With GGA-PBE, we obtain for ZrMo3Si4 (space group Pmm2) (remark: doubtful) a density of states within about 0.2 eV of the Fermi level of 0.509 states/eV per atom.
With LAK, we obtain for η-Cu2In (space group P63/mmc) a density of states within about 0.2 eV of the Fermi level of 0.169 states/eV per atom.
With LDA, we obtain for Zr2GeO6 (space group I4/mmm, no. 139) a density of states within about 0.2 eV of the Fermi level of 0.063 states/eV per atom.
With revTPSS, we obtain for BaZrPI (space group R3m, no. 160) (remark: doubtful) a density of states within about 0.2 eV of the Fermi level of 0.365 states/eV per atom.